DFT results

| compound | symmetry | functional | result |
|---|---|---|---|
| Y₅AsTe₄ | I4/mmm, #139 | r2SCAN+rVV10 | L* value 53; CIELAB a* 4; b* coordinate in CIELAB colour space -4; C*ab 5 |
| Pd12PtAg3 | P4/mmm | r²SCAN | V/N 15.3 Å³ per atom |
| RbAgPuCl5 | C2/c | r2SCAN+U | V/N 32.9 Å³ per atom |
| YTi₂Rh₄Al | R3̄m, #166 | r²SCAN | resistivity × MFP, worst axis 14.6 ×10⁻¹⁶ Ω m² |
| Co₃RhPt₄ | Pmma, #51 | r²SCAN | calculated bandgap energy 0.00 eV |
| KAgYCl₆ | C2, #5 | r2SCAN+rVV10 shifted to the HSE06 gap | calculated energy difference ΔE (absorption onset minus band gap) 0.11 eV; direct-transition absorption onset at α = 10 × 10⁴ cm⁻¹ 2.53 eV; direct-transition absorption coefficient α(589 nm) 0.83 per μm; limiting efficiency of a 0.5-micrometre-thick solar cell based on the direct absorption spectrum 16.3 % |
| Bi₂O₂ICl | P4mm, #99 | r2SCAN+rVV10 | abs(CQ) for I 52.4 MHz; highest I NQR frequency 15.7 MHz; principal EFG component Vzz at the Cl site -4.91 ×10²¹ V/m²; η of the EFG at Cl 0.00; abs(CQ) for Cl 9.69 MHz; highest Cl NQR frequency 4.85 MHz |
| Ca₂Ga₃Si | Cm, #8 | r²SCAN | real permittivity ε′ at 633 nm 3.0; ε″(633 nm) 19 |